Computed values

crystal; case; theory; result
the gas-phase insertion SiH3N(CH3)2 + GeH2 → CH3N(CH3)SiH2GeH3; -; ωB97X-D3(BJ); "bond length r(Si–H) (reactant 1, reacting bond) 1.49 angstrom; Si–H Mayer bond order in the first reactant (reacting bond) 0.95; Hirshfeld charge q_Si in reactant 1 0.34 e"
the third transition state in the aqueous oxidation of the Si-H bond of Si(SiH3)(CH3)(OH)-H (a cluster model of silicon with carbon) by peracetic acid; "3 further explicit waters, etchant at 1 mol/L, multistep oxidation; at this point: H-O forms, Si-H breaks, O-O breaks and H transfer"; B3LYP-D4/C-PCM; "Si–H distance to the leaving group 1.587 angstrom; magnitude of the unstable-mode frequency 547 cm-1"
the intermediate in the aqueous cleavage of the Si-H bond of Si(GeH3)3-H (a cluster model of SiGe) by NH2O⁻; "3 further explicit waters, etchant at 1 mol/L, associative path; at this point: adduct"; B3LYP-D4/C-PCM; "Si–H distance to the leaving group 1.499 angstrom; length of the new Si-O bond 1.881 angstrom; angle subtended at the central atom by the added group and the leaving group 89 °"
the second transition state in the aqueous cleavage of the Si-H bond of Si(OH)3-H by HF2⁻ with NH4⁺; "3 further explicit waters, etchant at 1 mol/L, its parts already together, associative path; at this point: Si-H breaks and H transfer"; B3LYP-D4/C-PCM; "Si–H distance to the leaving group 1.783 angstrom; magnitude of the unstable-mode frequency 540 cm-1"
gas-phase ligand exchange between SiH2I2 and SnCl4 to form SiHClI2 and SnHCl3; -; ωB97X-D3(BJ); "bond length r(Si–H) (reactant 1, reacting bond) 1.48 angstrom; Si–H Mayer bond order in the first reactant (reacting bond) 0.94; Hirshfeld charge q_Si in reactant 1 0.24 e; d(Sn–Cl) of the reacting bond in the second reactant 2.28 angstrom; Mayer bond order of the reacting Sn-Cl bond in the second reactant 1.04; q(Sn) (Hirshfeld, second reactant) 0.56 e"
first transition state in the aqueous oxidation of the Si-H bond of SiH2(CH3)-H (a cluster model of hydrogen-rich SiC or SiCO) by HO2⁻; "3 further explicit waters, etchant at 1 mol/L, multistep oxidation; at this point: Si-O forms"; B3LYP-D4/C-PCM; "Si–H distance to the leaving group 1.523 angstrom; magnitude of the unstable-mode frequency 75 cm-1; incipient Si–O bond length 2.350 angstrom; entering group–reaction centre–leaving group angle 175 °"
second transition state in the aqueous oxidation of the Si-H bond of SiH2(CH3)-H (a cluster model of hydrogen-rich SiC or SiCO) by peracetic acid; "3 further explicit waters, etchant at 1 mol/L, multistep oxidation; at this point: H-O forms, Si-H breaks, O-O breaks and H transfer"; B3LYP-D4/C-PCM; "Si–H distance to the leaving group 1.573 angstrom; magnitude of the unstable-mode frequency 661 cm-1"
vapor-phase exchange reaction of SiH(CH3)2(N(CH3)2) with AlH3 producing SiH2(CH3)(N(CH3)2) and AlH2(CH3); -; ωB97X-D3(BJ); "Si-H distance (new bond, first product) 1.49 angstrom; Mayer bond index for the Si-H bond formed in the first product 0.95; partial atomic charge (Hirshfeld) on Si in product 1 0.36 e; Al-C bond length in the second product (bond formed by the reaction) 1.95 angstrom; MBO of the newly formed Al–C bond in product 2 1.07; Al Hirshfeld charge (product 2) 0.52 e"
the transition state in the aqueous cleavage of the Si-H bond of Si(SiH3)3-H (a cluster model of silicon) by water; "6 further explicit waters, in pure water, direct path with no adduct; at this point: Si-O forms, Si-H breaks and 4 H transfers"; B3LYP-D4/C-PCM; "Si–H distance to the leaving group 1.829 angstrom; magnitude of the unstable-mode frequency 631 cm-1; incipient Si–O bond length 1.788 angstrom; entering group–reaction centre–leaving group angle 171 °"
second transition state in the aqueous cleavage of the Si-H bond of SiF3-H by acid hydrolysis with H3O⁺; "3 further explicit waters, etchant at 1 mol/L, associative path; at this point: Si-H breaks and H transfer"; B3LYP-D4/C-PCM; "Si–H distance to the leaving group 1.707 angstrom; magnitude of the unstable-mode frequency 459 cm-1"
the second transition state in the aqueous cleavage of the Si-H bond of SiH2(SiH3)-H (a cluster model of silicon) by NH2O⁻; "3 further explicit waters, etchant at 1 mol/L, associative path; at this point: Si-H breaks and H transfer"; B3LYP-D4/C-PCM; "Si–H distance to the leaving group 2.115 angstrom; magnitude of the unstable-mode frequency 692 cm-1"
oxidative-addition intermediate for RuH2(PF3)3(g) + SiH2Cl2(g) → RuH3(SiHCl2)(PF3)3(g); total spin 0, having both the existing and the new bonds; ωB97X-D3(BJ); "d(Si–H) for the bond broken by the reaction 1.89 angstrom; Mayer bond order of the Si–H bond broken in the reaction 0.30; d(Ru–Si) for the bond formed by the reaction 2.36 angstrom; Ru-Si MBO (bond formed on reaction) 0.70; d(Ru–H) for the bond formed by the reaction 1.64 angstrom; Ru-H MBO (bond formed on reaction) 0.60"